Computed values

## triclinic CaGe<sub>4</sub>Se<sub>5</sub> (No. 1)
r2SCAN+rVV10 results
formation energy: -0.58 eV per atom